First-principles data

## monoclinic As3 Sb1 Se1 Te5 (Cm)
PET-OMAD-S (machine-learned potential) results
lowest zone-center optical phonon frequency (negative if imaginary): 37.51 cm^-1

## WMoTe4, sheet
Stillinger-Weber (force field) results
lowest zone-center optical phonon frequency (negative if imaginary): 87.83 cm^-1

## HfSi2CGe2 (Cm)
PET-OMAD-S (machine-learned potential) results
lowest zone-center optical phonon frequency (negative if imaginary): 52.83 cm^-1

## SnSi3Ge4 (I-42m)
SevenNet-0 (machine-learned potential) results
lowest zone-center optical phonon frequency (negative if imaginary): 85.45 cm^-1

## tetragonal ordered MgS$_{0.8}$Te$_{0.2}$ (I-4m2)
PET-MAD-S 1.6 (machine-learned potential) results
lowest zone-center optical phonon frequency (negative if imaginary): 60.26 cm^-1

## trigonal Al2 In1 N4 Sc1 (P3m1), at 6 GPa
DFT (PBE) results
lowest zone-center optical phonon frequency (negative if imaginary): 80.15 cm^-1
average electronic part of the relative permittivity: 5.778

## trigonal C8 Hf1 Si7 (P3m1)
PET-OMat-S (machine-learned potential) results
lowest zone-center optical phonon frequency (negative if imaginary): -70.41 cm^-1

## V2WCrN2 (P4mm)
PET-OMat-S (machine-learned potential) results
lowest zone-center optical phonon frequency (negative if imaginary): 133.4 cm^-1

## tetragonal ordered Ge$_{0.5}$Si$_{0.5}$S$_2$ (P-4m2)
DFT (LDA) results
lowest zone-center optical phonon frequency (negative if imaginary): 45.05 cm^-1

## rhombohedral Fe4 Pd1 (R-3m)
MACE-MPA-0 (machine-learned potential) results
lowest zone-center optical phonon frequency (negative if imaginary): 142.3 cm^-1

## Ge3Si5 (Pmm2), +4.5% biaxial strain in the (001) plane
GFN1-xTB (tight binding) results
lowest zone-center optical phonon frequency (negative if imaginary): 85.61 cm^-1

## orthorhombic Fe1 Ni1 Pd1 Pt1 (Pmmm)
PET-OMat-S (machine-learned potential) results
lowest zone-center optical phonon frequency (negative if imaginary): 113.7 cm^-1